r²SCAN+rVV10 with HSE06 band edges predicts that Pm-3m LaCd(100) on Fm-3m SrO(100) (remark: this method failed a lab check: a barrier's change between two metals on one substrate) has a barrier height ΦBn of 1.69 eV and a barrier height ΦBp of 3.08 eV.